Compound  System  Theory  Minimum adsorbate–surface O–Ir distance [Å]  Longest intra-adsorbate O-C bond length [Å]  Intramolecular C–H bond length of the adsorbed species [Å]  Intramolecular O–H bond length of the adsorbed species [Å]
HCOOH on Ir(211) at an initial Cp coverage of 1.6 nm⁻²  slab cell with a surface area of 1.82 nm²  rev-vdW-DF2  2.14  1.30  1.10  1.03